First-principles data

Q: What does r²SCAN+rVV10 give for triclinic C14H8N4S6 (P-1, No. 2)?
A: The average QTAIM atomic volume of C is 9.4 Å3, the average QTAIM atomic volume of H is 6.0 Å3, the average QTAIM atomic volume of N is 22.2 Å3 and the average QTAIM atomic volume of S is 23.2 Å3.

Q: What does DFT-r2SCAN give for tetragonal HgCoS4C4N4 (I-4, No. 82)?
A: The effective valence band density of states (300 K) is 2.9e+20 per cm³, the splitting between the top valence band and the next same-spin band is 0.04 eV and the splitting between the highest spin-up and highest spin-down valence states is 0.45 eV.

Task: estimate the r²SCAN+U+rVV10 result for triclinic Fe2CoRbBr8 (P1, No. 1).
Answer: enthalpy of formation -0.87 eV per atom

Task: estimate the DFT-r2SCAN result for rhombohedral InSc2N (R-3m, No. 166).
Answer: bulk modulus B 108 GPa

Task: estimate the DFT-r2SCAN result for NaBC4N4 (Fd-3m).
Answer: shortest C–N bond length 1.15 Å, shortest B–C bond length 1.58 Å and shortest Na–N bond length 2.37 Å

Task: estimate the r²SCAN+U result for trigonal ULiNaBr6 (P-31c, No. 163).
Answer: electron effective mass m* 31.00 mₑ

Task: estimate the r²SCAN+rVV10 result for monoclinic UInTl2Te4 (P2/m, No. 10).
Answer: magnetization M 0.00 Bohr magnetons per atom

Task: estimate the DFT-r2SCAN result for orthorhombic UBaPO2 (Cmcm, No. 63).
Answer: shortest U–O bond length 1.92 Å, shortest Ba–O bond length 2.79 Å and shortest U–P bond length 2.91 Å